According to r2SCAN meta-GGA, the 193Ir Mössbauer resonance in Nb6WIr (Amm2) has a quadrupole splitting (Ir) of 0.66 mm/s, a field gradient Vzz (Ir) of 4.01 ×10²¹ V/m² and a field gradient's asymmetry (Ir) of 0.68.
At the r2SCAN meta-GGA level, the 197Au Mössbauer resonance in Au2Ga2Al (P6_3/mmc) shows a quadrupole splitting (Au) of -2.04 mm/s, a field gradient Vzz (Au) of -19.3 ×10²¹ V/m² and a field gradient's asymmetry (Au) of 0.00.
According to r2SCAN meta-GGA, the 193Ir Mössbauer resonance in SmIr3B2 (P6/mmm) has a quadrupole splitting (Ir) of 2.32 mm/s, a field gradient Vzz (Ir) of 14.5 ×10²¹ V/m² and a field gradient's asymmetry (Ir) of 0.47.
According to r²SCAN+rVV10, the 197Au Mössbauer resonance in Bi3AuSe2 (P-3m1) has a quadrupole splitting (Au) of 0.03 mm/s.
According to r²SCAN+rVV10, the 197Au Mössbauer resonance in Na5AuSe12 (P2_1) has a quadrupole splitting (Au) of 2.30 mm/s, a field gradient Vzz (Au) of 21.7 ×10²¹ V/m² and a field gradient's asymmetry (Au) of 0.09.
According to r2SCAN meta-GGA, the 193Ir Mössbauer resonance in NiIrIn2 (P4/mmm) has a quadrupole splitting (Ir) of 0.87 mm/s, a field gradient Vzz (Ir) of 5.61 ×10²¹ V/m² and a field gradient's asymmetry (Ir) of 0.00.
According to r2SCAN meta-GGA, the 197Au Mössbauer resonance in Na3Cd2AuO6 (C2/m) has a quadrupole splitting (Au) of -0.27 mm/s, a field gradient Vzz (Au) of -2.58 ×10²¹ V/m² and a field gradient's asymmetry (Au) of 0.06.
According to r2SCAN meta-GGA, the 197Au Mössbauer resonance in Th3AuC (Cmcm) has a quadrupole splitting (Au) of 2.57 mm/s, a field gradient Vzz (Au) of 24.1 ×10²¹ V/m² and a field gradient's asymmetry (Au) of 0.21.
According to r2SCAN meta-GGA, the 197Au Mössbauer resonance in SrPdAu2 (R-3m) has a quadrupole splitting (Au) of -2.76 mm/s, a field gradient Vzz (Au) of -23.9 ×10²¹ V/m² and a field gradient's asymmetry (Au) of 0.74.
According to r²SCAN+rVV10, the 193Ir Mössbauer resonance in NaSrIrCl6 (P-31c) has a quadrupole splitting (Ir) of -0.07 mm/s, a field gradient Vzz (Ir) of -0.44 ×10²¹ V/m² and a field gradient's asymmetry (Ir) of 0.00.
According to r2SCAN meta-GGA, the 193Ir Mössbauer resonance in Sr2IrCuAl4 (Amm2) has a quadrupole splitting (Ir) of 3.36 mm/s, a field gradient Vzz (Ir) of 21.8 ×10²¹ V/m² and a field gradient's asymmetry (Ir) of 0.11.
At the r2SCAN meta-GGA level, the 193Ir Mössbauer resonance in TiFe2Ir (P4/mmm) shows a quadrupole splitting (Ir) of -2.74 mm/s, a field gradient Vzz (Ir) of -17.8 ×10²¹ V/m² and a field gradient's asymmetry (Ir) of 0.00.